Calculated properties

Q: What does RPBE give for a single adsorbed Co atom on Co(0001) with I coadsorbed at 0.25 ML (remark: not checked against measurements; the added element's arrangement is assumed)?
A: The minimum activation energy for surface diffusion by hopping is 0.330 eV.

Task: estimate the r2SCAN+rVV10 result for a single Ag atom adsorbed on Cu(100) (remark: this method missed its lab check on barriers).
Answer: minimum activation energy for surface diffusion by hopping 0.438 eV

Task: estimate the PBEsol result for a Ru self-adatom on Ru(0001) with 25 at.% Mn in the outermost layer (remark: not checked against measurements; the added element's arrangement is assumed).
Answer: minimum activation energy for surface diffusion by hopping 0.598 eV

Q: What does RPBE give for Ir/Pt(2 ML)/Ir(111) with the overlayer pseudomorphic, single adatom (remark: not checked against measurements; functionals disagree on its spin; the added element's arrangement is assumed)?
A: The minimum activation energy for surface diffusion by hopping is 0.209 eV.

Q: What does RPBE give for a single Co adatom on Mo(110) with Si in a quarter of its top layer (remark: not checked against measurements; functionals disagree on its spin; the added element's arrangement is assumed)?
A: The minimum activation energy for surface diffusion by hopping is 0.669 eV and the Ea (exchange mechanism, adatom with surface atom) is 0.642 eV.